monoclinic HfO2(-111) chlorinated to 2.3 Cl/nm² at terminal sites and 6.9 Cl/nm² at bridging sites, tetrakis(tert-butoxo)hafnium adsorbed, 1.31 nm² cell by transition-state theory on r²SCAN+rVV10 (remark: not checked against measurements; includes the strain of a crowded layer) → Arrhenius desorption activation energy of the intact molecule at 250 °C 0.87 eV, log10(A_des / s⁻¹) for molecular desorption at 250 °C 19.2, log10 of the first-order rate constant for molecular desorption in s⁻¹ at 150 °C 8.8, log10 of the first-order rate constant for molecular desorption in s⁻¹ at 250 °C 10.8, log10 of the first-order rate constant for molecular desorption in s⁻¹ at 350 °C 12.2, log10 of the first-order rate constant for molecular desorption in s⁻¹ at 450 °C 13.1